Computed values

* the reaction Ru(acac)2(CO)2* → Ru(CH3C(O)CC(CH3)O)(acac)(CO)2* + H* on Al-terminated RuAl(100) precovered with 1.9 acac per nm², 1.61 nm² cell, acac: acetylacetonate: r2SCAN+rVV10//rev-vdW-DF2 (remark: the same calculation in rev-vdW-DF2 missed its lab check on clean surfaces' barriers; the barrier may be too high, as the path starts above the reactants' lowest state; any barrier to entering the layer is left out) energy of the transition state relative to the gas-phase reactant -2.38 eV
* pristine Cu(111) compared to a-SiO2 with a surface OH density of 4.1 per nm², initial uptake of tetraisopropoxohafnium after the inhibitor bis(dimethylamino)dimethylsilane (100 Pa; a full layer wherever it stays), precursor at 10 Pa: transition-state theory on optB88-vdW//r2SCAN+rVV10 (no better than guessing on published processes) (remark: r2SCAN+rVV10 missed its lab check on sticking probabilities; first steps on ideal surfaces, not a film's selectivity; one patch of a glass that a learned potential made; the limits are for a further step that takes 1 s or no time; the slab has a lower form; this approach missed its lab check on selectivity; uptake on Cu(111) may be too high; uptake on SiO2 may be too high) lower limit of log10 of the uptake rate on Cu(111) over that on SiO2 (250 °C) 3.0, lower limit of log10 of the uptake rate on Cu(111) over that on SiO2 (350 °C) 2.6, upper limit of log10 of the uptake rate on Cu(111) over that on SiO2 (250 °C) 4.0, upper limit of log10 of the uptake rate on Cu(111) over that on SiO2 (350 °C) 4.7
* Ga_Se defect in a free-standing 2H-MoSe2 monolayer: hybrid DFT (HSE06) (remark: such sites, shapes and spins missed their lab check) net spin moment (charge -1) 0.0 μB, distance from the Ga atom to its nearest neighbour, Mo (charge -1) 2.49 Å, Bader charge of the Ga atom (charge -1) 0.30 e
* pseudomorphic Cu on Au(100): DFT (PBEsol) (remark: the same calculation in r2SCAN+rVV10 missed its lab check on wetting) energy per atom to add monolayer 1 from the unstrained bulk metal (negative if it wets) 0.31 eV, energy per atom to add monolayer 2 from the unstrained bulk metal 0.08 eV, energy per atom to add monolayer 3 from the unstrained bulk metal 0.05 eV, change in surface energy from the first monolayer, against the bulk metal 0.61 J/m², binding energy per atom of the first monolayer against free atoms (positive if bound) 3.76 eV, energy per atom to bury the first monolayer under the substrate's top layer -0.51 eV
* initially clean Mo(110) with 3.6 H atoms added per nm², recoil ejection of Mo from the surface, kick along the outward normal to the Mo atom, which has 10 Mo-Mo and 1 Mo-H bonds to the surface and lies 1.07 Å below the highest atom, 0.84 nm² cell at 0 K, one trajectory after a recoil of 8.206 eV: r2SCAN molecular dynamics force pulling the Mo back (at 134.99 fs) 0.94 eV/Å, force pulling the Mo back (at 172.39 fs) 0.48 eV/Å, force pulling the Mo back (at 216.39 fs) 0.24 eV/Å
* non-crystalline InGaZnO4, O atom (bonded to 1 In and 2 Ga; to 1 In, 1 Ga and 1 Zn without the defect; 2.82 Å from the defect) at interstitial H (charge -1; as H on metal; nearest metals Zn at 1.7 Å, In at 2.1 Å, Zn at 2.9 Å, Ga at 3.0 Å and In at 3.2 Å): DFT (r2SCAN) (remark: such values missed their lab check; a learned potential made the glass; usually not the lowest form at this charge; includes a lasting rearrangement of the glass) quadrupole coupling C_Q of ¹⁷O 4.28 MHz, field-gradient asymmetry η 0.62
* one Cl atom on unsupported defective graphene (single C vacancy), at the transition state for passing through: r2SCAN+rVV10 harmonic wavenumber of the guest with the sheet held still (highest mode) 547 cm-1, harmonic wavenumber of the guest with the sheet held still (2nd highest mode) 490 cm-1, harmonic wavenumber of the guest with the sheet held still (3rd highest mode, negative if imaginary) -230 cm-1
* polar orthorhombic (Pca21) HfO2 with Sc on 12.5% of the cation sites and Nb on 12.5% of the cation sites, stress-free, one quasi-random Hf24Sc4Nb4O64 cell, lowest unconstrained path found for polarization reversal in 32 formula units: DFT (PBEsol) (remark: not checked against measurements) switching barrier 51.2 meV per formula unit